r2SCAN+rVV10 run on Zn/Ti co-substituted wurtzite AlN with cation-site fractions of 16.7% Zn and 16.7% Ti, (0001) film, εxx = εyy = 0%, single SQS cell (Al32Zn8Ti8N48) (remark: this method missed its lab check) finished: ε∞ (E ⊥ c) = 5.29, high-frequency relative permittivity ε∞ along c = 5.59
rev-vdW-DF2 run on Ru(Me-amd)2(CO)2 adsorbed on Ru(10-15), Me-amd: N,N'-dimethylacetamidinate (remark: this method missed its lab check on binding energies; some starts fell apart, so it may be short-lived) finished: ΔG of adsorption at 200 °C and a pressure of 10 Pa, harmonic adsorbate model = -3.64 eV, ΔG of adsorption at 300 °C and a pressure of 10 Pa, harmonic adsorbate model = -3.21 eV, ΔG of adsorption at 400 °C and a pressure of 10 Pa, harmonic adsorbate model = -2.77 eV
transition-state theory on r2SCAN+rVV10 run on α-cristobalite SiO2(101) with 4.9 single silanols per nm², reaction O-H* + Ru(EtCp)2 → O-Ru(EtCp)* + EtCpH (Ru(EtCp)2 = bis(ethylcyclopentadienyl)ruthenium) at a full inhibitor layer of (dimethylamino)trimethylsilane (bound by SiMe3(NMe2) + H* → SiC3H9* + C2H7N; 2.5 per nm²), less one molecule per cell,, 1.63 nm² cell, gas at 10 Pa (remark: not checked against measurements; from a constrained structure, not a true saddle; the separated products may be too high; with estimated vibrations) finished: log₁₀ of the net reaction rate per surface site (s⁻¹) at 150 °C, side reactions ignored = -23.0, log₁₀ of the net reaction rate per surface site (s⁻¹) at 250 °C, side reactions ignored = -19.2, log₁₀ of the net reaction rate per surface site (s⁻¹) at 350 °C, side reactions ignored = -16.7
ωB97M-V//ωB97X-D3(BJ) run on gas-phase ligand exchange Mo(CH2CHCH2)Cp(CO)2 + Si2H6 → MoHCp(CO)2 + CH2CHCH2SiH2SiH3 (remark: not checked against measurements) finished: Δ‡H at 298 K (singlet PES, referenced to separated reactants) = 160.9 kJ mol⁻¹